RuTaZr, slab cut parallel to the (110) plane, about 11 Å thick, with Co for the outermost Ru by HSE06 -> theoretical bandgap 0.0 eV